orthorhombic Co4HfTiSi4 (space group Cmmm) | hybrid DFT (HSE06) | computed band gap: 0.00 eV
rhombohedral Rb3SbTe3 (space group R3m), fixed Cs3SbTe3 cell | evGW0@PBEsol | computed band gap: 2.40 eV